DFT results

- fcc Cu (110) covered by orthorhombic ScSi (111), lattice match 4: r2SCAN+rVV10 interfacial work of separation 2.65 J/m^2, shortest interatomic distance across the interface 2.26 angstrom, contact potential -0.385 eV
- kesterite Cu2ZnGeTe4 (001) covered by tetragonal PdHg (111): r2SCAN+rVV10 (remark: this method failed a lab check: work of separation) interfacial work of separation 1.76 J/m^2
- cubic Nb3Sn (100) covered by cubic Nb3Ge (100): r2SCAN+rVV10 interfacial work of separation 4.83 J/m^2, shortest interatomic distance across the interface 2.53 angstrom, contact potential 0.356 eV
- hexagonal CaAgAs (10-10) covered by fcc Al (111): r2SCAN+rVV10 (remark: this method failed a lab check: work of separation) interfacial work of separation 1.65 J/m^2
- P63/mmc Ti2AlN(0001) on Pm-3m LaZn(111): r2SCAN+rVV10 interfacial work of separation 3.17 J/m^2, shortest interatomic distance across the interface 2.71 angstrom, contact potential 1.48 eV
- perovskite CaSnO3 (010) covered by tetragonal HfH2 (101): r2SCAN+rVV10 (remark: this method failed a lab check: work of separation) interfacial work of separation 2.76 J/m^2
- orthorhombic AlGaN2 (010) [wurtzite (10-10)] covered by orthorhombic MgB7 (001): r2SCAN+rVV10 interfacial work of separation 2.56 J/m^2, shortest interatomic distance across the interface 1.46 angstrom, potential step due to the interface dipole 0.130 eV
- fcc Au (100) covered by orthorhombic FeAl3Si2 (001), lattice match 2: r2SCAN+rVV10 interfacial work of separation 3.56 J/m^2, shortest interatomic distance across the interface 2.53 angstrom, contact potential -0.437 eV